| Crystal | Case | Method | Remark | C_Q(⁷¹Ga) [MHz] |
|---|---|---|---|---|
| amorphous In-Ga mixed oxide with a molar In-to-Ga ratio of 1:5 | Ga atom (bonded to 4 O at 1.86 to 1.92 Å), no defects, quench #7 | LAK on r²SCAN geometries | such values missed their lab check; a learned potential made the glass | -23.0 |